Calculated properties

C17H13AgClN3S (P-1) / HSE06 / calculated least direct gap 3.75 eV / calculated band gap with spin-orbit coupling 3.66 eV
PdAg4Sn (C2/m) / r²SCAN / resistivity times mean free path along worst axis 13.2 ×10⁻¹⁶ Ω m²
La6Zn5Ga (Cmmm) / r²SCAN / unscreened plasma energy of free electrons 3.54 eV / least unscreened plasma energy over polarisations 3.39 eV / lowest plasmon 11.84 eV / plasmonic quality −ε1/ε2 at 633 nm 0.21 / sunlight absorbed by an opaque piece 37 % / daylight through a 10 nm film 21 %
Al$_{3}$Rh$_{2}$Hf$_{3}$ (#189) / r²SCAN / volume 18 Å³/atom